compound  space group  case  functional  result
C2H3AuClN  P2_1/m, no. 11  -  r²SCAN+D3(BJ)  theoretical lowest direct band-gap energy E_dir 3.862 eV
SnNiCu  P-62m, no. 189  constrained to the PdNiSn lattice  PBEsol+DMFT  largest local d moment surviving at long times in the paramagnet 0.056 Bohr magnetons; max. d-shell μ_inst 0.943 Bohr magnetons; quasiparticle mass enhancement factor m*/mb 1.215
VMoSi3C5  P3m1  on the lattice of TaMoSi3C5  SCAN+rVV10  DOS near EF (about ±0.2 eV) 0.291 states/eV per atom
Cs2N3Br  P4/mbm  -  r2SCAN meta-GGA  bulk modulus 16 GPa